Simulation summary

Formula  Space group  System  Method  Remark  Result
NH3-assisted hydrolysis of the Si–Ge bond in the SiGe cluster model SiH(GeH3)2-GeH3 in aqueous solution  -  3 further explicit waters, etchant at 1 mol/L, direct path with no adduct  ωB97M-V/C-PCM//B3LYP-D4  this method missed its lab check; ωB97M-V's barriers for Ge and SiGe are far above those from measured etch rates  ΔG‡(25 °C, largest rise from reactants or any earlier minimum) 86.1 kJ/mol; log10 of the Eyring rate constant per bond (s⁻¹) at 25 °C and 1 M etchant -2.3
4H-SiC  -  Cd replacing Si, 4H polytype, charge +1, spin 3/2, on the hexagonal site of Si, about C3v symmetry, nucleus: Cd with 4 C at 2.17 to 2.18 Å, part of the defect, 2.17 Å from the atom with the most spin  DD-PBE0 on HSE06 geometries  -  local spin population from Voronoi analysis 0.226 electrons
diamond cubic Si  Fd-3m  N on Si's site next to interstitial O, net spin 0 μB at charge +1 and 1 μB at charge 0  DD-r²SCAN  one vibration describes it poorly; such values missed their lab check  Huang–Rhys factor in charge state +1, starting from the geometry of charge state 0 7.6; effective vibrational quantum ħΩ at charge +1 along the generalized coordinate Q between charge states +1 and 0 29 meV; Huang–Rhys factor in charge state 0, starting from the geometry of charge state +1 28; effective vibrational quantum ħΩ at charge 0 along the generalized coordinate Q between charge states +1 and 0 22 meV
SiO2  P41212  decohesion between adjacent (001) planes, α-cristobalite structure, cut between atomic planes 0.79 Å apart, with O outermost on both sides, reconstructed in a cell of 4.97 × 9.94 Å  r2SCAN  not checked against measurements; may depend on the slab's thickness; the slab may have begun to change phase, so it may depend on the thickness  relaxed W_sep (two-surface total, lowest-energy r2SCAN geometry found) 1.642 J m-2
clean Pt(111)  -  O atom (in C5MoO5; bonded to C; O-C 1.13 Å) of reacted Mo(CO)6 (split into C5MoO5 (on Pt) and CO (on Pt)), coverage 0.94 per nm²  r²SCAN ΔSCF on r²SCAN+rVV10 geometries  not checked against measurements; other products may be lower; a charge-transfer final state, so the main line may lie higher  core-level shift (CLS) of O 1s, after addition of the surface's pre-adsorption work function, with respect to O bound to C in the free hexacarbonylmolybdenum(0) molecule -1.37 eV; final-state (screening) part of the O 1s shift (relative to O bonded to C in gaseous hexacarbonylmolybdenum, after adding the adsorbate-free surface's work function) -2.33 eV
substitution of Si by Mo at the coincidence interface formed by the Si-terminated (111) surface of CoSi2 and the (0001) surface of Ru  -  one solute atom per 0.86 nm², matched at 7:13 surface cells, rotated by 5.2°, Ru strained by 2% and 2%  r2SCAN  not checked against measurements; an idealized interface, with no sites tried inside the Ru; the conductor would break within itself first  E_seg^FS, substitutional solute from bulk CoSi2 to the CoSi2 fracture surface (negative = bound) -0.32 eV
periclase (MgO)  -  Cu replacing Mg, charge +1, spin 1, about Oh symmetry, nucleus: Cu with 6 O at 2.03 Å, part of the defect and with the most spin  DD-PBE0 on HSE06 geometries  transition-metal guests' couplings missed their lab check; much of the isotropic part may be the PAW potential's error; the orbital term is left out, and may be large  isotropic hyperfine coupling constant a_iso for ⁶³Cu -334 MHz
non-crystalline Ga-Zn oxide of metal composition Ga:Zn = 5:1  -  O atom (bonded to 3 Ga and 1 Zn; 3.61 Å from the defect) at interstitial H (charge -1; as H on metal; nearest metals Ga at 1.6 Å, Ga at 1.7 Å, Ga at 2.8 Å, Ga at 3.0 Å and Ga at 3.1 Å)  LAK on r²SCAN geometries  such values missed their lab check; a learned potential made the glass; usually not the lowest form at this charge  ¹⁷O quadrupole coupling C_Q (eQV_zz/h) 2.24 MHz
monoclinic Ga2O3  -  Al replacing Ga adjacent to Ca replacing Ga, charge +1, spin 1, on the Ga site with 6 O at a mean 2.00 Å and the Ga site with 6 O at a mean 2.00 Å, about C1 symmetry, nucleus: O with 1 Ga at 1.92 Å, 1 Al at 1.96 Å and 1 Ca at 2.31 Å, 3.71 Å from the atom with the most spin  HSE06  -  smallest-magnitude principal value of the ¹⁷O hyperfine tensor 36.0 MHz; intermediate-magnitude principal value of the ¹⁷O hyperfine tensor 37.1 MHz; ¹⁷O principal hyperfine coupling constant (largest in magnitude) -150 MHz; A_iso^core(¹⁷O) 52.5 MHz
gas-phase insertion pathway from Ta(CH3)3Cl2 + GeH2 to Ta(GeH2CH3)(CH3)2Cl2  -  -  ωB97M-V//ωB97X-D3(BJ)  -  κ_Eckart (highest TS, 100 °C) 1; κ_Eckart (highest TS, 200 °C) 1; κ_Eckart (highest TS, 300 °C) 1; κ_Eckart (highest TS, 400 °C) 1
H3PO4-assisted hydrolysis of the Si–O bond in the SiO2 cluster model Si(OH)F2-OSi(OH)3 in aqueous solution  -  3 further explicit waters, etchant at 1 mol/L, associative path  r²SCAN-D4/SMD//B3LYP-D4  this method missed its lab check  ΔG(separated reactants → adduct IM3) at 25 °C 29.4 kJ/mol
cubic Y2O3  Ia-3  Cu on Y's site, charge -1, spin 1/2, on the Y site with 6 O at a mean 2.28 Å, about C1 symmetry, nucleus: Y with 6 O at 2.24 to 2.37 Å, 3.33 Å from the atom with the most spin  r²SCAN on HSE06 geometries  hardly checked against measurements for such a metal; the isotropic part lacks core polarization  A_iso(⁸⁹Y) 1.50 MHz; ⁸⁹Y dipolar hyperfine coupling constant T (A∥ = A_iso + 2T) -0.25 MHz
clean W(110)  -  surface W atom (bonded to H and 10 W, and to Si of the adsorbate; 0.1 Å above the adsorbate-free surface's top heavy atom; one of 2 alike) beside the adsorbed product of the step SiH3(NiPr2) → SiH3* + NiPr2*, coverage 0.88 per nm²  RPBE ΔSCF on r²SCAN+rVV10 geometries  its lab check passed, but had no case like this; the product may have lower forms  W 4f7/2 binding energy (referenced to the Fermi level, calibrated to one measured line) 31.11 eV; W 4f7/2 relative binding energy (substrate line set to zero) -0.28 eV
Si dangling bond back-bonded to three Si atoms near the HfO2/Si(001) interface  -  0.7 Å into the Si from interface 2, the lower (001) face of Si against HfO2, total charge 0, reaction: Si• + H2O → Si-OH + H  RPBE  one path at one site in one model; the bonds that change differ from those named; the released atom ends up bonded, not free; only one step of a longer route, starting from an intermediate; not checked against measurements  activation energy of the reverse reaction 1.62 eV
cyclo[C(CHCH3)CHCHCHCH](ads) → cyclo[C(CHCH2)CHCHCHCH](ads) + H(ads) on Ni/Si-terminated NiSi(010), axes ordered b < a < c  -  -  rev-vdW-DF2  -  breaking C-H bond distance at the TS 1.78 Å; ν_imag of the transition state (magnitude, slab frozen) 812 cm⁻¹; net charge on the adsorbate at the saddle point (Bader partitioning) -1.70 e; ZPE correction to the forward barrier -0.17 eV
wurtzite AlN  P63mc  Ti replacing Al adjacent to H at an interstitial site, charge +1, spin 1/2, about Cs symmetry, nucleus: N with 3 Al at 1.88 to 1.89 Å and 1 Ti at 2.07 Å, 2.07 Å from the atom with the most spin  r²SCAN on HSE06 geometries  this charge is never the stable one; in a test radical the isotropic part was over 25% off the all-electron value  ¹⁴N Fermi contact hyperfine constant -1.44 MHz; ¹⁴N anisotropic hyperfine constant b (A∥ = a + 2b) 1.53 MHz